{"formula": "Fe₂Pt₂Cu₃", "sg": "I4/mmm", "case": "cell parameters taken from Fe₂Pt₂Ni₃", "xc": "GGA-PBE", "⟨dNN⟩ [Å]": 2.564, "average of the 12 shortest interatomic distances from the Cu site [Å]": 2.599}
{"formula": "FeMnSSe", "sg": "R3m", "case": "(101̄0)-plane biaxial strain: +2.4%, cell clamped out of plane", "xc": "GGA-PBEsol", "⟨dNN⟩ [Å]": 2.357, "minimum first-shell distance around Mn [Å]": 2.424, "distance from Mn to its farthest first-shell neighbor [Å]": 2.640}
{"formula": "Ni₂GeSi", "sg": "Pmm2", "case": "uniaxially strained by +2% along [100], zero transverse strain", "xc": "GGA-PBE", "⟨dNN⟩ [Å]": 2.369, "minimum first-shell distance around Si [Å]": 2.339, "distance from Si to its farthest first-shell neighbor [Å]": 2.794}
{"formula": "Ti3SeS5", "case": "sheet", "xc": "GGA-PBEsol", "⟨dNN⟩ [Å]": 2.411, "geometric thickness (center to center of the outermost atoms) [Å]": 3.020, "unit-cell edge length a [Å]": 5.825, "average of the 6 shortest interatomic distances from the Ti site [Å]": 2.424}
{"formula": "Sc2ZnSiO6", "sg": "P21/c", "case": "+0.75% shear strain between [100] and [010]", "xc": "GGA-PBEsol", "⟨dNN⟩ [Å]": 1.871, "minimum first-shell distance around O [Å]": 1.768, "distance from O to its farthest first-shell neighbor [Å]": 1.817}
{"formula": "WVS₃Se", "sg": "P3m1", "case": "uniaxially strained by +3% along [112̄0], zero transverse strain", "xc": "PBE+D3(BJ)", "⟨dNN⟩ [Å]": 2.393, "minimum first-shell distance around S [Å]": 2.327, "distance from S to its farthest first-shell neighbor [Å]": 2.430}
{"formula": "InGa₃Se₃S", "sg": "P3m1", "case": "(0001)-plane biaxial strain: +1.6%, cell clamped out of plane", "xc": "PBE+D3(BJ)", "⟨dNN⟩ [Å]": 2.505, "minimum first-shell distance around Se [Å]": 2.496, "distance from Se to its farthest first-shell neighbor [Å]": 2.622}
{"formula": "GaAl", "sg": "Cm", "case": "+6.75% shear deformation between [001] and [010]", "xc": "GGA-PBEsol", "⟨dNN⟩ [Å]": 2.766, "minimum first-shell distance around Ga [Å]": 2.756, "distance from Ga to its farthest first-shell neighbor [Å]": 3.010}
{"formula": "RuCo", "sg": "R3̄m", "case": "+3.6% shear deformation between [112̄0] and [11̄00]", "xc": "GGA-PBEsol", "remark": "not the ground state", "⟨dNN⟩ [Å]": 2.531, "minimum first-shell distance around Ru [Å]": 2.531, "distance from Ru to its farthest first-shell neighbor [Å]": 2.621}
{"formula": "MoSSe", "case": "nanosheet", "xc": "GGA-PBEsol", "⟨dNN⟩ [Å]": 2.429, "geometric thickness (center to center of the outermost atoms) [Å]": 3.361, "unit-cell edge length a [Å]": 3.202, "unit-cell edge length b [Å]": 5.539, "average of the 6 shortest interatomic distances from the Mo site [Å]": 2.452}
{"formula": "Si6C5Ge", "sg": "Cm", "case": "+2.4% biaxial strain in the (001) plane, other dimensions held", "xc": "GGA-PBE", "⟨dNN⟩ [Å]": 1.967, "minimum first-shell distance around Ge [Å]": 2.259, "distance from Ge to its farthest first-shell neighbor [Å]": 2.297}
{"formula": "wurtzite AlN", "case": "cell parameters taken from WN", "xc": "GGA-PBE", "⟨dNN⟩ [Å]": 1.778, "average of the 4 shortest interatomic distances from the Al site [Å]": 1.999}